Calculated properties

gaseous GeBrI, name: bromoiodogermylene / ωB97X-D3(BJ) / R_Ge–Br 2.325 Å / R_Ge–I 2.515 Å / Br–Ge–I interatomic angle 100 deg